Within r2SCAN, Cr₈Mn₃CuS₁₆ (R3m) is found to have a net moment of 1.36 μB/atom. Within r2SCAN, Ag2OF (Imma) is found to have a net moment of 0.00 μB/atom. mitscherlichite (K₂CuCl₄·2H₂O) was studied in r2SCAN+U, where its net moment equals 0.08 μB/atom. Within r2SCAN, Eu5SiO4Cl6 (C2/c) is found to have a net moment of 2.19 μB/atom.